{"compound": "In2AlN3", "space_group": "Cmc21", "method": "G0W0 from r2SCAN (with r2SCAN's spin-orbit coupling added)", "theoretical least direct gap by G0W0 with spin-orbit coupling [eV]": 2.24, "theoretical excess of the least direct gap over the band gap by G0W0 with spin-orbit coupling [eV]": 0.00}
{"compound": "La6Cu7ScO14", "space_group": "R-3, #148", "method": "r2SCANh", "volume [Å³ per atom]": 17}
{"compound": "Ta8CoPt7Ga8", "space_group": "F-43m, #216", "method": "DFT-r2SCAN", "bulk modulus [GPa]": 192}
{"compound": "Ti4Co7Ge", "space_group": "P-3m1, #164", "method": "DFT-r2SCAN", "magnetic moment [μB per atom]": 0.0}
{"compound": "NdSm2Ta3O12", "space_group": "P2_1/c, #14", "method": "r2SCAN, of the electrons alone, at long wavelengths", "birefringence": 0.050, "refractive index": 2.157}
{"compound": "Nb5Ge3C", "space_group": "P63/mcm", "system": "(10-12) surface", "method": "r2SCAN+rVV10", "surface energy [J/m²]": 2.5}
{"compound": "Cu2MgSiTe4", "space_group": "I-42m, #121", "system": "H at an interstitial site (H_i)", "method": "the study of a defect in HSE06 (with r2SCAN+rVV10's lattice and size correction)", "defect's donor level by HSE06, below the conduction-band bottom [eV]": 1.11, "defect's acceptor level by HSE06, above the valence-band top [eV]": 0.54, "defect's deepest level by HSE06, from the nearer band edge [eV]": 0.54, "formation energy of interstitial H⁺ at the valence-band top, from H2 gas, by HSE06 [eV]": 1.38}
{"compound": "Ti3Si21N32", "space_group": "P-6, #174", "method": "DFT-HSE06", "theoretical band gap [eV]": 3.2}
{"compound": "Lu2BiInS6(001) slab", "space_group": "C2/m, #12", "method": "HSE06, as a correction to r2SCAN+rVV10", "ionisation energy by HSE06 [eV]": 7.01, "electron affinity by HSE06 [eV]": 4.51}
{"compound": "rock-salt MgSe", "space_group": "Fm-3m", "method": "HSE06 with spin-orbit coupling where it matters, at 300 K", "density-of-states mass of the holes in HSE06 [mₑ]": 1.47}
{"compound": "CsHf12Ga3C6Bi6", "space_group": "P-62m, #189", "method": "r2SCAN+rVV10, with faces that a learned potential relaxed and DFT didn't", "formation energy of a 5 nm particle, from slabs that a learned potential relaxed and DFT didn't [eV per atom]": -0.604}
{"compound": "Y4PoTe5", "space_group": "F222, #22", "method": "r2SCAN+rVV10", "shear modulus [GPa]": 23, "Young's modulus [GPa]": 56}
{"compound": "CsNd12Te14", "space_group": "Pmm2, #25", "method": "r2SCAN+rVV10", "volume [Å³ per atom]": 35}
{"compound": "Pt8Si3S", "space_group": "P4/nmm, #129", "method": "DFT-r2SCAN", "formation energy [eV per atom]": -0.5}
{"compound": "CdZn2O3", "space_group": "Cmc2_1, #36", "method": "DFT-HSE06", "theoretical least direct gap [eV]": 1.87, "theoretical band gap with spin-orbit coupling [eV]": 1.86, "density [g/cm³]": 6.10, "energy above competing phases [meV/atom]": 8}
{"compound": "Fr2Si4O9", "space_group": "P6_3/m, #176", "method": "DFT-r2SCAN", "electronic permittivity by r2SCAN": 2.98}